Simulation summary

KHg(CN)2I (space group #63)
functional: r²SCAN+rVV10 shifted to the HSE06 gap
refractive index at 589 nm (along a): 1.94
refractive index at 589 nm (along b): 1.95
refractive index at 589 nm (along c): 1.99

FrCuCl6 (space group P-1)
functional: r²SCAN+rVV10 shifted to the HSE06 gap
refractive index at 589 nm (at 19° from b): 1.64
refractive index at 589 nm (at 46° from c): 2.11
refractive index at 589 nm (at 44° from a): 2.31

LiMnNp2O8 (space group #65)
functional: r²SCAN shifted to the HSE06 gap
refractive index at 589 nm (along a): 2.59
refractive index at 589 nm (along b): 2.22
refractive index at 589 nm (along c): 2.52

Li2SrUCl8 (space group #65)
functional: r²SCAN+U shifted to the HSE06 gap
refractive index at 589 nm (along a): 1.69
refractive index at 589 nm (along b): 1.75
refractive index at 589 nm (along c): 1.72

Y2MgRhO6 (space group #146)
functional: r²SCAN shifted to the HSE06 gap
refractive index at 589 nm (across c): 2.25
refractive index at 589 nm (along c): 1.79

SrPtOsO6 (space group P312)
functional: r²SCAN shifted to the HSE06 gap
refractive index at 589 nm (across c): 2.70
refractive index at 589 nm (along c): 2.07

UO2Cl2 (space group Pnma)
functional: r²SCAN shifted to the HSE06 gap with spin–orbit coupling
refractive index at 589 nm (along a): 1.97
refractive index at 589 nm (along b): 2.25
refractive index at 589 nm (along c): 1.98

Y7CoI12 (space group #148)
functional: r²SCAN+rVV10 shifted to the HSE06 gap
refractive index at 589 nm (across c): 2.00
refractive index at 589 nm (along c): 2.45

CaB9N (space group #166)
functional: r²SCAN shifted to the HSE06 gap
refractive index at 589 nm (across c): 2.80
refractive index at 589 nm (along c): 3.06

BaHf(BO3)2 (space group R-3c)
functional: r²SCAN shifted to the HSE06 gap
refractive index at 589 nm (across c): 1.80
refractive index at 589 nm (along c): 1.72

Cs2KZrF6 (space group #148)
functional: r²SCAN shifted to the HSE06 gap
refractive index at 589 nm (across c): 1.53
refractive index at 589 nm (along c): 1.78

YBiO2Se (space group #11)
functional: r²SCAN shifted to the HSE06 gap
refractive index at 589 nm (along b): 2.63
refractive index at 589 nm (nearly perpendicular to the bc plane): 2.65
refractive index at 589 nm (at 8° from c): 2.81

InGaWO6 (space group #163)
functional: r²SCAN shifted to the HSE06 gap
refractive index at 589 nm (across c): 2.29
refractive index at 589 nm (along c): 2.19

Li2EuScF8 (space group #82)
functional: r²SCAN shifted to the HSE06 gap
refractive index at 589 nm (across c): 1.47
refractive index at 589 nm (along c): 1.48

Tl2RaS2 (space group #166)
functional: r²SCAN+rVV10 shifted to the HSE06 gap
refractive index at 589 nm (across c): 2.98
refractive index at 589 nm (along c): 3.01

Tl2NpPu2S6 (space group #12)
functional: r²SCAN+rVV10 shifted to the HSE06 gap
refractive index at 589 nm (nearly perpendicular to the ab plane): 2.49
refractive index at 589 nm (along b): 3.75
refractive index at 589 nm (at 4° from a): 3.53